Calculated properties

| crystal | case | theory | result |
|---|---|---|---|
| gaseous Zr(NHtBu)(NMe2)3 | - | PBE0-D3(BJ) | magnitude of the dipole moment 0.34 D; highest occupied molecular orbital (HOMO) energy -5.68 eV; calculated frontier orbital energy gap 5.35 eV; zero-point correction 999.5 kJ mol⁻¹; S°(298 K) 669 J/(mol K); strongest infrared absorption peak, harmonic wavenumber 2958 1/cm |
| gaseous GaF3 | - | ωB97X-D3(BJ) | net dipole moment 0.02 D |
| an isolated pair of neutral Sc and Re atoms | lowest electronic state found, positive if the Re end is positive | scalar-relativistic r2SCAN | net electric dipole at a pair distance of 0.7 Å -1.20 D; net electric dipole at a pair distance of 0.8 Å -0.41 D; net electric dipole at a pair distance of 0.9 Å 0.44 D; net electric dipole at a pair distance of 1 Å 0.78 D; net electric dipole at a pair distance of 1.1 Å 0.59 D; net electric dipole at a pair distance of 1.2 Å 0.12 D |
| isolated neutral Ar–Ti atom pair | lowest electronic state found, positive when Ti carries the partial positive charge | scalar-relativistic r2SCAN | net electric dipole at a pair distance of 1.1 Å 0.74 D; net electric dipole at a pair distance of 1.2 Å 0.62 D; net electric dipole at a pair distance of 1.3 Å 0.52 D; net electric dipole at a pair distance of 1.4 Å 0.19 D; net electric dipole at a pair distance of 1.5 Å -0.23 D; net electric dipole at a pair distance of 1.6 Å -0.68 D |
| gaseous AlH(NH2NH)(CH3) | - | ωB97X-D3(BJ) | net dipole moment 2.83 D |
| isolated neutral Mg–Xe atom pair | lowest electronic state found, positive when Xe carries the partial positive charge | scalar-relativistic r2SCAN | net electric dipole at a pair distance of 0.5 Å -0.09 D; net electric dipole at a pair distance of 0.6 Å 2.40 D; net electric dipole at a pair distance of 0.7 Å 5.04 D; net electric dipole at a pair distance of 0.8 Å 5.55 D; net electric dipole at a pair distance of 0.9 Å 5.36 D; net electric dipole at a pair distance of 1 Å 5.09 D |
| isolated neutral Fe–Nb atom pair | lowest electronic state found, positive when Nb carries the partial positive charge | scalar-relativistic r2SCAN | net electric dipole at a pair distance of 0.25 Å 1.59 D; net electric dipole at a pair distance of 0.3 Å 4.40 D; net electric dipole at a pair distance of 0.35 Å 3.42 D; net electric dipole at a pair distance of 0.4 Å 1.83 D; net electric dipole at a pair distance of 0.45 Å 0.68 D; net electric dipole at a pair distance of 0.5 Å -0.10 D |
| gaseous Pb(NMe2)4 | - | PBE0-D3(BJ) | magnitude of the dipole moment 0.02 D; highest occupied molecular orbital (HOMO) energy -5.75 eV; calculated frontier orbital energy gap 4.30 eV; zero-point correction 853.0 kJ mol⁻¹; S°(298 K) 606 J/(mol K); strongest infrared absorption peak, harmonic wavenumber 2951 1/cm |